DFT results

1. cubic CuSe$_{2}$, Se-site S ($\mathrm{S_{Se}}$), 12.5% S doping: SCAN density of states within about 0.4 eV of the Fermi level 0.558 states/eV per atom